Calculated properties

Formula, Symmetry, System, Theory, Remark, Result
CdSnO2, I4mm, -, PBE+D3(BJ), doubtful, static dielectric constant 11.3
L12 PdCu₃, "Pm3̄m, cubic", started as P4/mmm (form 2), DFT-PBE, -, formation energy -0.10 eV per atom